Computed values

We ran r2SCAN on ordered RbMg$_{0.5}$Hg$_{0.5}$F$_3$ (Fm-3m) and found that its shear modulus (VRH average) is 27.06 GPa, its E$_{Hill}$ is 71.83 GPa, its elastic constant C$_{11}$ is 115.0 GPa, its elastic constant C$_{12}$ is 46.55 GPa and its elastic constant C$_{44}$ is 23.10 GPa. We ran SevenNet-l3i5 (machine-learned potential) on Rh2Cu7 (P-31m) and found that its shear modulus (VRH average) is 46.96 GPa, its E$_{Hill}$ is 128.0 GPa, its elastic constant C$_{11}$ is 239.7 GPa, its elastic constant C$_{12}$ is 119.5 GPa, its elastic constant C$_{13}$ is 105.4 GPa and its elastic constant C$_{33}$ is 256.1 GPa. When ZrSnMoO6 (Cm) is calculated with PET-OMat-S (machine-learned potential) (remark: doubtful: it relaxed to a cell whose proportions differ from the given one's by over 8%), the shear modulus (VRH average) is 41.51 GPa, the E$_{Hill}$ is 111.5 GPa, the polycrystalline Poisson's ratio ν (Hill average) is 0.343, the v$_L$ (polycrystal) is 5.330 km s⁻¹, the v$_t$ (polycrystal) is 2.603 km s⁻¹ and the Debye temperature from elastic constants is 379.2 K. We ran rev-vdW-DF2 on WZrSTe3 (P3m1) and found that its shear modulus (VRH average) is 21.16 GPa, its E$_{Hill}$ is 52.93 GPa, its elastic constant C$_{11}$ is 90.28 GPa, its elastic constant C$_{12}$ is 28.54 GPa, its elastic constant C$_{13}$ is 16.32 GPa and its elastic constant C$_{33}$ is 42.09 GPa. When Zn$_7$Ti (Fm-3m) is calculated with SevenNet-0 (machine-learned potential), the shear modulus (VRH average) is 11.44 GPa, the E$_{Hill}$ is 32.81 GPa, the elastic constant C$_{11}$ is 99.34 GPa, the elastic constant C$_{12}$ is 75.78 GPa, the elastic constant C$_{13}$ is 74.73 GPa and the elastic constant C$_{33}$ is 100.5 GPa. We ran MACE-MPA-0 (machine-learned potential) on Hf$_4$N$_2$AsS (P-6m2) and found that its shear modulus (VRH average) is 77.07 GPa, its E$_{Hill}$ is 199.1 GPa, its elastic constant C$_{11}$ is 243.0 GPa, its elastic constant C$_{12}$ is 104.9 GPa, its elastic constant C$_{13}$ is 122.2 GPa and its elastic constant C$_{33}$ is 251.4 GPa. When Ti3In5 (Cmmm) is calculated with MACE-MPA-0 (machine-learned potential), the shear modulus (VRH average) is 34.26 GPa, the E$_{Hill}$ is 89.73 GPa, the polycrystalline Poisson's ratio ν (Hill average) is 0.310, the v$_L$ (polycrystal) is 4.107 km s⁻¹, the v$_t$ (polycrystal) is 2.157 km s⁻¹ and the Debye temperature from elastic constants is 263.6 K. We ran PBEsol on NiPt$_6$Os (P4/mmm) and found that its shear modulus (VRH average) is 107.8 GPa, its E$_{Hill}$ is 288.1 GPa, its elastic constant C$_{11}$ is 408.8 GPa, its elastic constant C$_{12}$ is 237.2 GPa, its elastic constant C$_{13}$ is 239.8 GPa and its elastic constant C$_{33}$ is 397.2 GPa.